Calculated properties

## (0001) face of ruthenium with 25% of its hcp hollows filled by oxygen in a 2×2 superstructure, N atom (bonded to 3 H, and to Ru of the surface) of intact adsorbed NH3, coverage 0.99 per nm²
r2SCAN ΔSCF on r2SCAN+rVV10 geometries results
N 1s binding energy (referenced to the Fermi level, calibrated to one measured line): 400.11 eV

## clean Ti(0001) surface, etch step HBr(g) → Br (on 3 Ti) + H (on 3 Ti) (HBr breaking its H-Br bond), 1.19 nm² cell
RPBE//r2SCAN+rVV10 results
remark: not checked against measurements; its electronic state is in doubt; r2SCAN+rVV10's magnetism here may be an artefact
reaction energy from the separated reactants to the product: -3.00 eV

## AlCl₃ adsorbed on the β-Si₃N₄(0001) surface bearing 6.0 Cl and 6.0 NH groups per nm², coverage 0.67 per nm², intact
ωB97M-V//r2SCAN+rVV10 results
remark: not checked against measurements; counts from the monomer, though the vapour can be largely dimers
binding energy to the surface (negative if bound): -0.52 eV

## amorphous ZrO2, reaction Zr-O + H2O → Zr-OH + H-O of one molecule with one Zr-O bond, at one 1.96 Å bond picked for a low product, with the attacked Zr bonded to 6 O, and the leaving O to 2 Zr at an angle of 146° to the bond
r2SCAN+rVV10 results
remark: a learned potential made the glass; other bonds change too; the attacked bond doesn't fully break
zero-point energy (ZPE) contribution to the transition state energy, referenced to the isolated molecule and the empty glass: 0.00 eV
ΔZPE of reaction (vs. free molecule + bare glass): 0.12 eV

## a-ZrO₂/a-Al₂O₃ interface with a nearby oxygen vacancy, 5.4 Å into the amorphous ZrO2 from interface 1, at a site bonded to 3 Zr
r2SCAN results
remark: one site in one model; a metastable level in HSE06; the glass itself may hold the carrier; a lower structure may be missing; the same calculation in HSE06 missed its lab check
E(+2/+1) − E_V, with E_V of amorphous ZrO₂: 3.33 eV

## Ag(PF₃) → Ag + PF₃ (gas phase)
CCSD(T)//ωB97X-D3(BJ) results
remark: not checked against measurements
bond dissociation energy D_0: 0.05 eV

## CH3NCH2 adsorbed on Si-terminated ZrSi2(021) (axes c < a < b)
detailed balance with unit sticking on r2SCAN+rVV10//rev-vdW-DF2 results
remark: the same calculation in rev-vdW-DF2 missed its lab check on binding energies
log10 of the desorption rate constant in s⁻¹ at 200 °C: -2.1
log10 of the desorption rate constant in s⁻¹ at 300 °C: 1.5
log10 of the desorption rate constant in s⁻¹ at 400 °C: 3.9

## a Zn vacancy with added 2 H near the interface of amorphous Al2O3 on amorphous InGaZn4O7, 2.4 Å into the amorphous InGaZn4O7 from interface 1
HSE06 results
remark: one site in one model; includes a wider rearrangement of the stack; not checked against measurements
reaction energy of passivation with H₂ as the atomic reservoir, E_F at midgap of amorphous InGaZn₄O₇ (negative if exothermic): -4.68 eV